Simulation summary

* sodium iridium oxide (NaIr3O4) (space group Pm-3n): GGA-PBE volume 11.6 Å³ per atom
* potassium barium bromide (K2BaBr4) (space group I-42d): HSEsol volume 32.9 Å³ per atom
* copper mercury selenide (Cu2HgSe2) (space group P2_1/c): r²SCAN volume 21.6 Å³ per atom
* SrSm2BeO5 (space group Ama2): r²SCAN volume 12.3 Å³ per atom